Simulation summary

| Formula | System | Functional | Remark | dNN(B–Ge) [Å] | B–Ge distance to the 2nd nearest Ge atom [Å] | B–Ge distance (3rd to 5th nearest Ge atoms) [Å] |
|---|---|---|---|---|---|---|
| Ge | B_i, net charge +1 e | PBEsol | from a small supercell, whose images affect the defect strongly | 2.15 | 2.24 | 2.30 |